Q: What does PBEsol on r2SCAN+rVV10 geometries give for a free-standing (011) film of 8 cation layers cut from monoclinic (P21/c) ZrO2 (with 1 × (O replaced by 2 Cl) on each face per 38 Å² cell) (remark: not checked against measurements)?
A: The surface energy (mean of both faces, relative to the crystal and free HCl and H2O at 0 K) is 0.4 J/m², the energy relative to the bulk monoclinic (P21/c) phase and free HCl and H2O at 0 K is 132.8 meV per cation, the energy change from the bare film (per O replaced by 2 Cl, taking up HCl and giving off H2O, negative if favorable) is -2.466 eV and the magnitude of the difference between its faces' vacuum levels is 0.00 eV.

Task: estimate the r2SCAN+rVV10 result for a free-standing (-101) film of 8 cation layers cut from monoclinic (P21/c) Hf0.5Zr0.5O2 (Hf and Zr in alternate planes, with 5 H2O taken up on each face per 35 Å² cell) (remark: this method missed its lab check).
Answer: surface energy (mean of both faces, relative to the crystal and free H2O at 0 K) -0.9 J/m² and energy change from the bare film (per H2O taken up, negative if favorable) -1.151 eV

Task: estimate the LDA on r2SCAN+rVV10 geometries result for a free-standing (101) film of 5 cation layers cut from tetragonal (P42/nmc) HfO2 (indexed on a 3.6 × 3.6 × 5.2 Å cell, with 3 NH3 taken up on each face per 45 Å² cell) (remark: not checked against measurements; it may have no barrier to the lower form; only metastable).
Answer: surface energy (mean of both faces, relative to the crystal and free NH3 at 0 K) 0.0 J/m², energy relative to the bulk monoclinic (P21/c) phase and free NH3 at 0 K 119.7 meV per cation and energy change from the bare film (per NH3 taken up, negative if favorable) -1.357 eV